{"formula": "MnTe₂", "sg": "P-3m1, trigonal", "case": "vanadium substituting for Mn, 1 in 9", "xc": "r2SCAN+rVV10", "near-Fermi-level density of states (DOS, window half-width ≈ 0.4 eV) [states/eV per atom]": 0.423, "spin polarization P close to the Fermi level [%]": 59.95, "total magnetic moment per cell [μ_B]": 26.63, "largest atomic spin magnetic moment [μ_B]": 3.695}